Simulation summary

Calculations on A15 Nb3Ge with PBEsol+DMFT yield a maximum long-time d-shell magnetic moment in the paramagnetic phase of 0.165 Bohr magnetons and a largest instantaneous d-electron local moment of 1.729 Bohr magnetons.
With PBEsol+DMFT, we obtain for RhMnZr2 (P4/mmm) a maximum long-time d-shell magnetic moment in the paramagnetic phase of 0.110 Bohr magnetons, a largest instantaneous d-electron local moment of 1.792 Bohr magnetons and a quasiparticle mass enhancement 1/Z of 1.141.
Calculations on a neutral Cr vacancy in CrCo5As (P4/mmm) (28-atom cell) with PBEsol+DMFT yield a maximum long-time d-shell magnetic moment in the paramagnetic phase of 0.518 Bohr magnetons and a largest instantaneous d-electron local moment of 2.050 Bohr magnetons.
With PBEsol+DMFT, we obtain for Pt3Co8 (C2/m) a maximum long-time d-shell magnetic moment in the paramagnetic phase of 1.109 Bohr magnetons, a largest instantaneous d-electron local moment of 1.740 Bohr magnetons and a quasiparticle mass enhancement 1/Z of 2.776.
With PBEsol+DMFT, we obtain for a freestanding sheet of Nb2CSe2 (P-3m1) (2 layers) a maximum long-time d-shell magnetic moment in the paramagnetic phase of 0.000 Bohr magnetons, a largest instantaneous d-electron local moment of 1.671 Bohr magnetons and a quasiparticle mass enhancement 1/Z of 1.056.
With PBEsol+DMFT, we obtain for Co3CuAl2 (P4mm) a maximum long-time d-shell magnetic moment in the paramagnetic phase of 0.640 Bohr magnetons and a largest instantaneous d-electron local moment of 1.500 Bohr magnetons.
Calculations on Al2Au3Mn (C2/m) with PBEsol+DMFT (remark: not the ground state) yield a maximum long-time d-shell magnetic moment in the paramagnetic phase of 3.676 Bohr magnetons and a largest instantaneous d-electron local moment of 3.784 Bohr magnetons.
Calculations on Ru5MnLa3Sb6 (Cmm2) (close pair) with PBEsol+DMFT yield a maximum long-time d-shell magnetic moment in the paramagnetic phase of 3.253 Bohr magnetons and a largest instantaneous d-electron local moment of 3.440 Bohr magnetons.